Relaxed structures from a DFT study of the reaction N-H* + TiF4 → N-TiF3* + HF (first ligand exchange) on TiN(111), with a full layer of NH in the places of the next N

They can include metastable forms and reference structures, such as a clean host or a free molecule. Learned potentials proposed many of the starting structures, and made any amorphous part.

A slab (F4H12N48O12Ti49), relaxed in r2SCAN+rVV10 with the first 48 atoms held:
125
Lattice="10.3475 0 0 -5.1737 8.9612 0 0 0 27.5" pbc="T T F"
O 1.725 0 6
O 6.898 0 6
O -0.862 1.494 6
O 4.311 1.494 6
O 1.725 2.987 6
O 6.898 2.987 6
O -0.862 4.481 6
O 4.311 4.481 6
O -3.449 5.974 6
O 1.725 5.974 6
O -0.862 7.468 6
O 4.312 7.468 6
Ti 3.449 0 6.95
Ti 8.623 0 6.95
Ti 0.862 1.494 6.95
Ti 6.036 1.494 6.95
Ti -1.725 2.987 6.95
Ti 3.449 2.987 6.95
Ti 0.862 4.481 6.95
Ti 6.036 4.481 6.95
Ti -1.725 5.974 6.95
Ti 3.449 5.974 6.95
Ti -4.311 7.468 6.95
Ti 0.862 7.468 6.95
N 0 0 8.169
N 5.174 0 8.169
N 2.587 1.494 8.169
N 7.761 1.494 8.169
N 0 2.987 8.169
N 5.174 2.987 8.169
N -2.587 4.481 8.169
N 2.587 4.481 8.169
N 0 5.974 8.169
N 5.174 5.974 8.169
N -2.587 7.468 8.169
N 2.587 7.468 8.169
Ti 1.725 0 9.389
Ti 6.898 0 9.389
Ti -0.862 1.494 9.389
Ti 4.311 1.494 9.389
Ti 1.725 2.987 9.389
Ti 6.898 2.987 9.389
Ti -0.862 4.481 9.389
Ti 4.311 4.481 9.389
Ti -3.449 5.974 9.389
Ti 1.725 5.974 9.389
Ti -0.862 7.468 9.389
Ti 4.312 7.468 9.389
N 8.62 0.005 10.606
N 0.86 1.493 10.61
N 6.033 1.496 10.609
N -1.724 2.99 10.611
N 3.446 2.982 10.611
N 0.865 4.48 10.611
N 6.036 4.482 10.611
N -1.717 5.974 10.612
N 3.45 5.974 10.611
N -4.311 7.467 10.611
N 0.866 7.469 10.609
N -1.725 8.958 10.61
Ti 2.58 1.481 11.835
Ti 7.755 1.503 11.829
Ti 0.002 2.99 11.825
Ti 5.169 2.991 11.833
Ti -2.588 4.489 11.836
Ti 2.596 4.477 11.835
Ti 0.017 5.978 11.837
Ti 5.176 5.971 11.831
Ti -2.588 7.46 11.834
Ti 2.597 7.473 11.83
Ti -0.001 8.96 11.821
Ti 5.162 8.956 11.831
N 4.308 1.493 13.048
N 9.481 1.488 13.05
N 6.9 2.984 13.045
N 4.309 7.47 13.048
N 1.724 8.958 13.044
N 1.723 2.989 13.053
N -0.862 4.48 13.052
N 4.313 4.491 13.059
N 1.736 5.979 13.052
N 6.893 5.972 13.06
N -0.856 7.468 13.053
N -3.454 8.958 13.051
Ti 3.402 6.003 14.247
Ti -4.304 7.523 14.236
Ti 3.463 0.001 14.295
Ti 8.617 0.003 14.3
Ti 0.862 1.492 14.303
Ti 6.03 1.494 14.275
Ti 3.446 3 14.3
Ti 8.618 2.977 14.298
Ti 6.049 4.442 14.268
Ti 0.857 4.478 14.302
Ti -1.725 5.971 14.302
Ti 0.862 7.475 14.305
N 0.009 0.006 15.334
N 5.165 0.002 15.348
N 2.589 1.494 15.349
N 7.759 1.501 15.338
N 5.17 2.978 15.348
N 2.587 4.485 15.336
N -0.01 5.967 15.335
N 0 2.986 15.353
N 7.762 4.474 15.35
N -2.6 7.463 15.354
N 2.582 7.474 15.403
N 5.225 5.909 15.543
H 5.955 6.33 16.123
H 7.666 1.388 16.348
H 4.541 5.668 16.277
H 5.075 8.894 16.349
H 5.294 0.037 16.36
H 2.592 1.49 16.365
H -0.011 2.984 16.369
H 5.189 2.973 16.364
H 7.761 4.45 16.366
H 2.597 4.577 16.352
H 0.085 6.037 16.352
H -2.517 7.548 16.364
Ti 2.559 7.485 17.309
F 6.908 0.139 17.677
F 3.391 5.841 17.668
F 4.138 8.255 17.846
F 1.005 6.674 17.853

A slab (F4H12N48O12Ti49), relaxed in r2SCAN+rVV10 with the first 48 atoms held:
125
Lattice="10.3475 0 0 -5.1737 8.9612 0 0 0 27.5" pbc="T T F"
O 1.725 0 6
O 6.898 0 6
O -0.862 1.494 6
O 4.311 1.494 6
O 1.725 2.987 6
O 6.898 2.987 6
O -0.862 4.481 6
O 4.311 4.481 6
O -3.449 5.974 6
O 1.725 5.974 6
O -0.862 7.468 6
O 4.312 7.468 6
Ti 3.449 0 6.95
Ti 8.623 0 6.95
Ti 0.862 1.494 6.95
Ti 6.036 1.494 6.95
Ti -1.725 2.987 6.95
Ti 3.449 2.987 6.95
Ti 0.862 4.481 6.95
Ti 6.036 4.481 6.95
Ti -1.725 5.974 6.95
Ti 3.449 5.974 6.95
Ti -4.311 7.468 6.95
Ti 0.862 7.468 6.95
N 0 0 8.169
N 5.174 0 8.169
N 2.587 1.494 8.169
N 7.761 1.494 8.169
N 0 2.987 8.169
N 5.174 2.987 8.169
N -2.587 4.481 8.169
N 2.587 4.481 8.169
N 0 5.974 8.169
N 5.174 5.974 8.169
N -2.587 7.468 8.169
N 2.587 7.468 8.169
Ti 1.725 0 9.389
Ti 6.898 0 9.389
Ti -0.862 1.494 9.389
Ti 4.311 1.494 9.389
Ti 1.725 2.987 9.389
Ti 6.898 2.987 9.389
Ti -0.862 4.481 9.389
Ti 4.311 4.481 9.389
Ti -3.449 5.974 9.389
Ti 1.725 5.974 9.389
Ti -0.862 7.468 9.389
Ti 4.312 7.468 9.389
N 8.62 0.005 10.607
N 0.86 1.493 10.611
N 6.033 1.496 10.61
N -1.725 2.99 10.612
N 3.446 2.982 10.612
N 0.865 4.48 10.612
N 6.036 4.481 10.613
N -1.717 5.974 10.613
N 3.451 5.975 10.611
N -4.31 7.467 10.611
N 0.866 7.469 10.609
N -1.725 8.958 10.611
Ti 2.579 1.482 11.837
Ti 7.755 1.503 11.831
Ti 0.002 2.991 11.825
Ti 5.168 2.99 11.836
Ti -2.588 4.489 11.838
Ti 2.597 4.478 11.834
Ti 0.017 5.979 11.838
Ti 5.175 5.973 11.832
Ti -2.588 7.46 11.834
Ti 2.597 7.473 11.83
Ti 0 8.959 11.822
Ti 5.163 8.957 11.833
N 4.308 1.493 13.049
N 6.901 2.983 13.046
N 4.309 7.47 13.049
N 1.724 8.957 13.043
N 9.481 1.488 13.05
N 1.723 2.989 13.053
N -0.862 4.48 13.052
N 4.313 4.491 13.058
N 1.736 5.979 13.051
N 6.893 5.973 13.06
N -0.857 7.468 13.053
N -3.454 8.958 13.052
Ti 3.401 6.002 14.244
Ti -4.303 7.522 14.236
Ti 3.463 0.004 14.295
Ti 8.616 0 14.3
Ti 0.86 1.491 14.304
Ti 6.029 1.496 14.276
Ti 3.444 3.001 14.3
Ti 8.617 2.975 14.299
Ti 6.05 4.443 14.268
Ti 0.857 4.477 14.3
Ti -1.722 5.972 14.303
Ti 0.862 7.477 14.305
N 0.009 0.006 15.334
N 5.165 0.002 15.349
N 7.759 1.5 15.339
N 5.17 2.978 15.349
N 2.587 4.485 15.336
N -0.01 5.967 15.335
N 2.589 1.495 15.35
N 0 2.986 15.354
N -2.585 4.475 15.35
N -2.6 7.463 15.354
N 2.582 7.473 15.404
N 5.227 5.909 15.543
H 5.96 6.326 16.123
H 7.667 1.388 16.35
H 4.541 5.674 16.277
H 5.072 8.891 16.349
H 5.298 0.036 16.36
H 2.594 1.499 16.366
H -0.009 2.984 16.369
H 5.187 2.978 16.365
H 7.766 4.457 16.366
H 2.595 4.578 16.353
H 0.09 6.036 16.351
H -2.518 7.551 16.364
Ti 2.558 7.481 17.309
F 6.899 0.129 17.68
F 3.395 5.839 17.669
F 1.007 6.659 17.85
F 4.134 8.259 17.844

A slab (F4H12N48O12Ti49), relaxed in r2SCAN+rVV10 with the first 48 atoms held:
125
Lattice="10.3475 0 0 -5.1737 8.9612 0 0 0 27.5" pbc="T T F"
O 1.725 0 6
O 6.898 0 6
O -0.862 1.494 6
O 4.312 1.494 6
O 1.725 2.987 6
O 6.898 2.987 6
O -0.862 4.481 6
O 4.312 4.481 6
O -3.449 5.974 6
O 1.725 5.974 6
O -0.862 7.468 6
O 4.312 7.468 6
Ti 3.449 0 6.95
Ti 8.623 0 6.95
Ti 0.862 1.494 6.95
Ti 6.036 1.494 6.95
Ti -1.725 2.987 6.95
Ti 3.449 2.987 6.95
Ti 0.862 4.481 6.95
Ti 6.036 4.481 6.95
Ti -1.725 5.974 6.95
Ti 3.449 5.974 6.95
Ti -4.312 7.468 6.95
Ti 0.862 7.468 6.95
N 0 0 8.17
N 5.174 0 8.17
N 2.587 1.494 8.17
N 7.761 1.494 8.17
N 0 2.987 8.17
N 5.174 2.987 8.17
N -2.587 4.481 8.17
N 2.587 4.481 8.17
N 0 5.974 8.17
N 5.174 5.974 8.17
N -2.587 7.468 8.17
N 2.587 7.468 8.17
Ti 1.725 0 9.389
Ti 6.898 0 9.389
Ti -0.862 1.494 9.389
Ti 4.312 1.494 9.389
Ti 1.725 2.987 9.389
Ti 6.898 2.987 9.389
Ti -0.862 4.481 9.389
Ti 4.312 4.481 9.389
Ti -3.449 5.974 9.389
Ti 1.725 5.974 9.389
Ti -0.862 7.468 9.389
Ti 4.312 7.468 9.389
N 3.452 0.001 10.611
N 0.864 1.493 10.608
N 6.034 1.496 10.61
N 3.449 2.991 10.613
N 8.622 2.986 10.609
N 0.862 4.478 10.614
N 6.033 4.485 10.612
N -1.723 5.973 10.609
N 3.448 5.976 10.613
N -4.308 7.467 10.611
N 0.864 7.467 10.611
N 3.45 8.959 10.611
Ti 5.181 0.003 11.834
Ti 2.586 1.496 11.828
Ti 7.756 1.492 11.828
Ti -0.003 2.974 11.835
Ti 5.177 2.985 11.828
Ti -2.588 4.482 11.826
Ti 2.588 4.491 11.843
Ti 0.002 5.977 11.835
Ti 5.165 5.98 11.845
Ti -2.577 7.464 11.832
Ti 2.586 7.467 11.839
Ti -5.172 8.96 11.83
N 1.728 0.001 13.047
N -0.859 1.49 13.048
N 4.312 1.494 13.048
N 1.726 2.984 13.048
N 6.897 2.986 13.047
N -0.866 4.478 13.045
N -3.448 5.971 13.048
N 4.301 4.502 13.066
N 1.731 5.981 13.062
N -0.86 7.465 13.053
N 4.307 7.462 13.056
N 1.726 8.956 13.052
Ti 8.667 0.02 14.236
Ti 0.876 1.495 14.302
Ti 6.039 1.489 14.281
Ti 3.452 2.994 14.287
Ti 8.621 2.977 14.283
Ti 0.857 4.475 14.266
Ti 6.03 4.484 14.29
Ti -1.732 5.965 14.296
Ti 0.834 7.441 14.277
Ti -4.303 7.475 14.271
Ti -1.712 8.957 14.287
Ti 3.437 6.006 14.358
N 0.014 0.005 15.343
N 0.002 2.988 15.349
N 5.178 2.982 15.348
N 2.587 4.471 15.336
N -0.02 5.958 15.341
N 5.186 5.971 15.34
N -2.588 7.466 15.349
N 5.178 0 15.351
N 2.595 1.495 15.354
N 7.76 1.482 15.352
N 7.757 4.472 15.353
N 2.559 7.463 15.558
H 2.27 8.4 15.881
H 2.487 4.471 16.346
H 5.207 0.027 16.366
H 2.605 1.484 16.369
H 7.744 1.526 16.367
H 0.001 3.007 16.364
H 5.183 2.97 16.363
H 7.758 4.462 16.368
H 0.065 5.913 16.351
H 5.212 6.068 16.35
H -2.597 7.473 16.364
H 5.162 8.88 16.354
F 1.719 5.704 17.714
F 4.425 7.253 17.746
Ti 2.635 7.241 17.804
F 1.773 8.828 17.764
F 2.61 7.233 19.582

A slab (F3H11N48O12Ti49), relaxed in r2SCAN+rVV10 with the first 48 atoms held:
123
Lattice="10.3475 0 0 -5.1737 8.9612 0 0 0 27.5" pbc="T T F"
O 1.725 0 6
O 6.898 0 6
O -0.862 1.494 6
O 4.311 1.494 6
O 1.725 2.987 6
O 6.898 2.987 6
O -0.862 4.481 6
O 4.311 4.481 6
O -3.449 5.974 6
O 1.725 5.974 6
O -0.862 7.468 6
O 4.312 7.468 6
Ti 3.449 0 6.95
Ti 8.623 0 6.95
Ti 0.862 1.494 6.95
Ti 6.036 1.494 6.95
Ti -1.725 2.987 6.95
Ti 3.449 2.987 6.95
Ti 0.862 4.481 6.95
Ti 6.036 4.481 6.95
Ti -1.725 5.974 6.95
Ti 3.449 5.974 6.95
Ti -4.311 7.468 6.95
Ti 0.862 7.468 6.95
N 0 0 8.169
N 5.174 0 8.169
N 2.587 1.494 8.169
N 7.761 1.494 8.169
N 0 2.987 8.169
N 5.174 2.987 8.169
N -2.587 4.481 8.169
N 2.587 4.481 8.169
N 0 5.974 8.169
N 5.174 5.974 8.169
N -2.587 7.468 8.169
N 2.587 7.468 8.169
Ti 1.725 0 9.389
Ti 6.898 0 9.389
Ti -0.862 1.494 9.389
Ti 4.311 1.494 9.389
Ti 1.725 2.987 9.389
Ti 6.898 2.987 9.389
Ti -0.862 4.481 9.389
Ti 4.311 4.481 9.389
Ti -3.449 5.974 9.389
Ti 1.725 5.974 9.389
Ti -0.862 7.468 9.389
Ti 4.312 7.468 9.389
N 3.452 0.001 10.612
N 8.619 0.003 10.615
N 0.858 1.489 10.609
N 6.036 1.494 10.614
N 3.447 2.984 10.609
N 8.621 2.986 10.613
N 0.861 4.48 10.609
N 6.041 4.481 10.609
N -1.718 5.976 10.609
N 3.449 5.975 10.608
N -4.31 7.469 10.609
N 0.862 7.473 10.615
Ti 5.177 0.005 11.845
Ti 2.574 1.485 11.832
Ti 7.755 1.494 11.844
Ti 0 2.983 11.827
Ti 5.17 2.994 11.829
Ti -2.573 4.488 11.832
Ti 2.587 4.488 11.821
Ti 0.006 5.976 11.838
Ti 5.168 5.978 11.821
Ti -2.583 7.466 11.827
Ti 2.59 7.463 11.832
Ti 5.169 8.957 11.838
N 4.313 1.491 13.049
N 1.728 2.981 13.038
N 6.899 2.985 13.049
N 4.305 4.491 13.038
N -3.446 5.968 13.038
N 1.727 5.981 13.049
N 4.305 7.469 13.049
N 6.89 0.014 13.07
N 9.485 1.49 13.059
N -0.851 4.478 13.055
N -0.859 7.466 13.059
N -3.453 8.95 13.055
Ti 0.868 4.468 14.247
Ti -4.302 7.458 14.247
Ti 0.858 1.477 14.301
Ti -1.716 2.994 14.299
Ti 3.448 2.962 14.257
Ti 6.059 4.47 14.257
Ti -1.707 5.971 14.301
Ti 3.445 5.984 14.255
Ti 0.872 7.474 14.311
Ti -1.734 8.957 14.299
Ti 3.44 8.958 14.311
Ti 6.004 1.55 14.357
N 2.574 1.481 15.341
N 5.14 3.046 15.339
N -2.57 4.485 15.341
N 5.166 0.008 15.363
N 7.758 1.505 15.363
N 0.017 2.985 15.353
N 2.661 4.454 15.417
N 5.161 5.897 15.416
N 0.024 5.963 15.356
N -2.593 7.452 15.353
N 2.592 7.459 15.364
N 5.172 8.935 15.357
H 2.665 1.615 16.346
H 7.615 4.475 16.346
H 2.157 4.574 16.296
H 5.308 6.393 16.296
H 5.158 0.039 16.378
H 7.736 1.527 16.378
H 0.008 2.996 16.368
H -0.008 5.955 16.371
H 2.674 7.319 16.37
H -2.6 7.466 16.368
H -5.153 8.957 16.372
Ti 4.462 4.218 16.805
F 3.596 2.919 17.711
F 6.021 4.32 17.711
F 3.645 5.634 17.683

A slab (F3H11N48O12Ti49), relaxed in r2SCAN+rVV10 with the first 48 atoms held:
123
Lattice="10.3475 0 0 -5.1737 8.9612 0 0 0 27.5" pbc="T T F"
O 1.725 0 6
O 6.898 0 6
O -0.862 1.494 6
O 4.311 1.494 6
O 1.725 2.987 6
O 6.898 2.987 6
O -0.862 4.481 6
O 4.311 4.481 6
O -3.449 5.974 6
O 1.725 5.974 6
O -0.862 7.468 6
O 4.312 7.468 6
Ti 3.449 0 6.95
Ti 8.623 0 6.95
Ti 0.862 1.494 6.95
Ti 6.036 1.494 6.95
Ti -1.725 2.987 6.95
Ti 3.449 2.987 6.95
Ti 0.862 4.481 6.95
Ti 6.036 4.481 6.95
Ti -1.725 5.974 6.95
Ti 3.449 5.974 6.95
Ti -4.311 7.468 6.95
Ti 0.862 7.468 6.95
N 0 0 8.169
N 5.174 0 8.169
N 2.587 1.494 8.169
N 7.761 1.494 8.169
N 0 2.987 8.169
N 5.174 2.987 8.169
N -2.587 4.481 8.169
N 2.587 4.481 8.169
N 0 5.974 8.169
N 5.174 5.974 8.169
N -2.587 7.468 8.169
N 2.587 7.468 8.169
Ti 1.725 0 9.389
Ti 6.898 0 9.389
Ti -0.862 1.494 9.389
Ti 4.311 1.494 9.389
Ti 1.725 2.987 9.389
Ti 6.898 2.987 9.389
Ti -0.862 4.481 9.389
Ti 4.311 4.481 9.389
Ti -3.449 5.974 9.389
Ti 1.725 5.974 9.389
Ti -0.862 7.468 9.389
Ti 4.312 7.468 9.389
N 3.45 0 10.61
N 8.622 -0.001 10.611
N 0.862 1.492 10.61
N 6.035 1.496 10.61
N 3.448 2.988 10.61
N 8.622 2.986 10.61
N 0.861 4.479 10.61
N 6.035 4.483 10.609
N -1.723 5.974 10.61
N 3.449 5.975 10.612
N -4.309 7.468 10.61
N 0.864 7.468 10.611
Ti 5.177 0.001 11.834
Ti 2.588 1.494 11.827
Ti 7.759 1.492 11.834
Ti -0.002 2.982 11.833
Ti 5.173 2.993 11.831
Ti -2.586 4.482 11.826
Ti 2.585 4.484 11.837
Ti 0.003 5.975 11.834
Ti 5.173 5.976 11.835
Ti -2.582 7.469 11.832
Ti 2.588 7.469 11.835
Ti 5.172 8.959 11.834
N 1.726 0.001 13.049
N 4.31 1.494 13.048
N 1.724 2.985 13.049
N 6.899 2.989 13.048
N -0.864 4.48 13.048
N -3.448 5.973 13.048
N 9.482 1.488 13.054
N 4.309 4.486 13.055
N 1.725 5.976 13.052
N -0.857 7.468 13.055
N 4.309 7.468 13.051
N 1.726 8.96 13.052
Ti 8.631 0.015 14.285
Ti 0.864 1.494 14.291
Ti 6.036 1.493 14.277
Ti -1.725 2.989 14.29
Ti 3.45 2.988 14.29
Ti 0.863 4.482 14.279
Ti 6.034 4.482 14.29
Ti -1.725 5.975 14.29
Ti 3.456 5.965 14.286
Ti -4.312 7.469 14.276
Ti 0.85 7.467 14.285
Ti -1.723 8.96 14.292
N 2.586 4.477 15.35
N 0.005 0.002 15.35
N 5.171 0.004 15.351
N 2.587 1.494 15.356
N 7.76 1.499 15.351
N 0.002 2.992 15.35
N 5.176 2.983 15.35
N -2.588 4.481 15.356
N -0.003 5.971 15.35
N 5.178 5.973 15.35
N -2.592 7.468 15.351
N 2.587 7.468 15.415
H 5.204 0.065 16.364
H 2.59 1.493 16.371
H 7.691 1.503 16.364
H 0.002 2.995 16.365
H 5.18 2.977 16.365
H 2.519 4.472 16.363
H 7.759 4.48 16.371
H 0.025 5.911 16.364
H 5.22 6.031 16.363
H -2.598 7.467 16.366
H -5.131 8.905 16.363
Ti 2.589 7.469 17.224
F 1.749 6.007 17.848
F 4.275 7.473 17.847
F 1.742 8.928 17.847

A slab (F3H11N48O12Ti49), relaxed in r2SCAN+rVV10 with the first 48 atoms held:
123
Lattice="10.3475 0 0 -5.1737 8.9612 0 0 0 27.5" pbc="T T F"
O 1.725 0 6
O 6.898 0 6
O -0.862 1.494 6
O 4.311 1.494 6
O 1.725 2.987 6
O 6.898 2.987 6
O -0.862 4.481 6
O 4.311 4.481 6
O -3.449 5.974 6
O 1.725 5.974 6
O -0.862 7.468 6
O 4.312 7.468 6
Ti 3.449 0 6.95
Ti 8.623 0 6.95
Ti 0.862 1.494 6.95
Ti 6.036 1.494 6.95
Ti -1.725 2.987 6.95
Ti 3.449 2.987 6.95
Ti 0.862 4.481 6.95
Ti 6.036 4.481 6.95
Ti -1.725 5.974 6.95
Ti 3.449 5.974 6.95
Ti -4.311 7.468 6.95
Ti 0.862 7.468 6.95
N 0 0 8.169
N 5.174 0 8.169
N 2.587 1.494 8.169
N 7.761 1.494 8.169
N 0 2.987 8.169
N 5.174 2.987 8.169
N -2.587 4.481 8.169
N 2.587 4.481 8.169
N 0 5.974 8.169
N 5.174 5.974 8.169
N -2.587 7.468 8.169
N 2.587 7.468 8.169
Ti 1.725 0 9.389
Ti 6.898 0 9.389
Ti -0.862 1.494 9.389
Ti 4.311 1.494 9.389
Ti 1.725 2.987 9.389
Ti 6.898 2.987 9.389
Ti -0.862 4.481 9.389
Ti 4.311 4.481 9.389
Ti -3.449 5.974 9.389
Ti 1.725 5.974 9.389
Ti -0.862 7.468 9.389
Ti 4.312 7.468 9.389
N 8.622 0.002 10.611
N 0.864 1.494 10.611
N 6.036 1.494 10.611
N -1.722 2.987 10.61
N 3.45 2.987 10.611
N 0.864 4.481 10.611
N 6.036 4.48 10.611
N -1.725 5.973 10.611
N 3.448 5.976 10.61
N 0.862 7.469 10.611
N 6.035 7.467 10.611
N -1.725 8.96 10.61
Ti 0 0 11.827
Ti 5.17 0.003 11.835
Ti 2.591 1.491 11.835
Ti 7.761 1.498 11.835
Ti 0.002 2.987 11.832
Ti 5.175 2.987 11.833
Ti -2.586 4.478 11.835
Ti 2.59 4.484 11.837
Ti 0 5.975 11.828
Ti 5.171 5.972 11.836
Ti -2.588 7.467 11.832
Ti 2.586 7.47 11.832
N 6.896 0.004 13.048
N 1.729 2.987 13.048
N 6.896 5.97 13.048
N -0.862 1.495 13.051
N 4.31 1.492 13.052
N 6.9 2.987 13.051
N -0.862 4.479 13.052
N 4.311 4.482 13.052
N 1.726 5.975 13.052
N -0.864 7.468 13.052
N 4.31 7.467 13.052
N -3.448 8.96 13.052
Ti 3.452 0.002 14.302
Ti 8.625 0.003 14.285
Ti 0.865 1.494 14.285
Ti 6.041 1.485 14.272
Ti 3.441 2.988 14.272
Ti 8.619 2.989 14.303
Ti 0.863 4.482 14.287
Ti 6.04 4.489 14.272
Ti -1.725 5.974 14.284
Ti 3.451 5.973 14.304
Ti -4.312 7.469 14.284
Ti 0.862 7.467 14.284
N 0 0.001 15.35
N 2.583 1.492 15.352
N 7.765 1.491 15.353
N 0.006 2.988 15.354
N 5.174 2.987 15.401
N -2.583 4.483 15.353
N 2.583 4.483 15.353
N 0 5.974 15.35
N 5.174 5.979 15.353
N -2.589 7.463 15.354
N 2.584 7.473 15.354
N 0.001 8.957 15.353
H 0 0 16.365
H 7.724 1.428 16.366
H 2.548 1.557 16.366
H 0.005 2.986 16.369
H 2.547 4.416 16.366
H -2.623 4.548 16.366
H -0.003 5.976 16.365
H 5.251 5.977 16.365
H -2.591 7.461 16.369
H 2.583 7.477 16.369
H 0.076 8.959 16.366
Ti 5.174 2.987 17.213
F 6.019 1.537 17.859
F 3.496 2.982 17.86
F 6.009 4.444 17.859

A slab (F3H11N48O12Ti49), relaxed in r2SCAN+rVV10 with the first 48 atoms held:
123
Lattice="10.3475 0 0 -5.1737 8.9612 0 0 0 27.5" pbc="T T F"
O 1.725 0 6
O 6.898 0 6
O -0.862 1.494 6
O 4.312 1.494 6
O 1.725 2.987 6
O 6.898 2.987 6
O -0.862 4.481 6
O 4.312 4.481 6
O -3.449 5.974 6
O 1.725 5.974 6
O -0.862 7.468 6
O 4.312 7.468 6
Ti 3.449 0 6.95
Ti 8.623 0 6.95
Ti 0.862 1.494 6.95
Ti 6.036 1.494 6.95
Ti -1.725 2.987 6.95
Ti 3.449 2.987 6.95
Ti 0.862 4.481 6.95
Ti 6.036 4.481 6.95
Ti -1.725 5.974 6.95
Ti 3.449 5.974 6.95
Ti -4.312 7.468 6.95
Ti 0.862 7.468 6.95
N 0 0 8.17
N 5.174 0 8.17
N 2.587 1.494 8.17
N 7.761 1.494 8.17
N 0 2.987 8.17
N 5.174 2.987 8.17
N -2.587 4.481 8.17
N 2.587 4.481 8.17
N 0 5.974 8.17
N 5.174 5.974 8.17
N -2.587 7.468 8.17
N 2.587 7.468 8.17
Ti 1.725 0 9.389
Ti 6.898 0 9.389
Ti -0.862 1.494 9.389
Ti 4.312 1.494 9.389
Ti 1.725 2.987 9.389
Ti 6.898 2.987 9.389
Ti -0.862 4.481 9.389
Ti 4.312 4.481 9.389
Ti -3.449 5.974 9.389
Ti 1.725 5.974 9.389
Ti -0.862 7.468 9.389
Ti 4.312 7.468 9.389
N 3.451 0.001 10.611
N 8.623 0 10.611
N 0.862 1.493 10.611
N 6.035 1.496 10.612
N -1.725 2.987 10.611
N 3.449 2.988 10.611
N 0.862 4.479 10.612
N 6.036 4.482 10.61
N -1.723 5.974 10.611
N 3.449 5.976 10.612
N -4.309 7.468 10.611
N 0.863 7.468 10.611
Ti 5.178 0 11.835
Ti 2.587 1.495 11.829
Ti 7.76 1.491 11.835
Ti -0.002 2.983 11.834
Ti 5.173 2.993 11.833
Ti -2.587 4.482 11.828
Ti 2.586 4.484 11.836
Ti 0.004 5.975 11.836
Ti 5.173 5.977 11.835
Ti -2.582 7.468 11.833
Ti 2.587 7.47 11.833
Ti 5.173 8.959 11.835
N 1.726 0.001 13.049
N 4.31 1.494 13.048
N 1.725 2.985 13.05
N 6.899 2.988 13.049
N -0.864 4.48 13.049
N -3.448 5.973 13.05
N 9.483 1.489 13.055
N 4.309 4.486 13.056
N 1.726 5.976 13.051
N -0.857 7.468 13.055
N 4.31 7.467 13.051
N 1.726 8.96 13.052
Ti 3.452 -0.001 14.292
Ti 8.631 0.013 14.285
Ti 0.864 1.494 14.291
Ti 6.036 1.493 14.277
Ti -1.725 2.987 14.291
Ti 3.449 2.989 14.291
Ti 0.863 4.482 14.278
Ti 6.035 4.483 14.292
Ti -1.724 5.974 14.291
Ti 3.456 5.964 14.286
Ti -4.311 7.47 14.277
Ti 0.85 7.467 14.285
N 0.005 0.002 15.351
N 5.171 0.003 15.351
N 2.588 1.494 15.356
N 7.76 1.499 15.351
N 0.003 2.992 15.351
N 5.176 2.983 15.351
N -2.587 4.481 15.357
N 2.586 4.476 15.35
N -0.003 5.971 15.351
N 5.178 5.973 15.351
N -2.591 7.468 15.352
N 2.588 7.468 15.416
H 5.206 0.063 16.365
H 2.589 1.494 16.371
H 7.692 1.5 16.364
H 0.003 2.995 16.366
H 5.179 2.977 16.366
H 2.516 4.474 16.363
H 7.761 4.479 16.372
H 0.029 5.909 16.364
H 5.218 6.033 16.364
H -2.594 7.468 16.367
H -5.132 8.902 16.364
Ti 2.588 7.467 17.225
F 1.749 6.004 17.848
F 4.275 7.474 17.847
F 1.741 8.925 17.847
